Computed values

At the DFT (r2SCAN) level, La2RhGe3 [Fmmm] shows an interband ε2 (0.5 eV) of 53, an interband ε2 (0.75 eV) of 30, an interband ε2 (1 eV) of 21, an interband ε2 (1.25 eV) of 21, an interband ε2 (1.5 eV) of 23 and an interband ε2 (2 eV) of 19.